In4Al2P3As3 [Pmm2]
functional: LDA
calculated widest gap near the Fermi level: 0.458 eV
calculated gap between filled and empty levels: 0.458 eV